First-principles data

Crystal	System	Method	Remark	P-H distance at the transition state (a bond that the reaction forms) [Å]	Scissile F–H bond length in the transition structure [Å]	Lower bound on the imaginary frequency of the transition state [cm^-1]
bare InP(110) slab	etch step *PH + HF(g) → F (on 1 In) + *PH-H (HF splitting its H-F bond; once the site has reacted with 1 HF), 1.47 nm² supercell	r2SCAN+rVV10	the saddle covers only a later part of the step	1.64	1.22	400